Calculated properties

* La₃H₃I₂ClBr₃ (#8): HSE06+D3(BJ) energy of formation -1.91 eV per atom
* KNaO (#129): TPSS energy of formation -1.11 eV per atom
* LiHg2GaTe4 (I-42m): GGA-PBEsol energy of formation -0.36 eV per atom
* trigonal dititanium carbide (#166): LAK energy of formation -0.71 eV per atom
* layered perovskite potassium tetrafluorozincate: r²SCAN energy of formation -2.89 eV per atom
* WMoNi2 (Pm): LDA (remark: doubtful: it includes the strain energy of another functional's geometry) energy of formation -0.04 eV per atom
* LuCo₂BGe (#107): MACE-MPA-0 (machine-learned potential) energy of formation -0.51 eV per atom
* SrZnInSi2 (Imm2): GGA-PBEsol energy of formation -0.20 eV per atom
* CdAlInSeTe₃ (#1): GGA-PBEsol energy of formation -0.43 eV per atom
* Zn₄SeTe₃ (#25): PET-MAD-S 1.6+D3(BJ) (machine-learned potential) energy of formation -0.63 eV per atom
* CsNaTeBr4Cl2 (C2): r²SCAN energy of formation -1.28 eV per atom
* Ba2MgCdPt4In2 (C222): r²SCAN energy of formation -0.78 eV per atom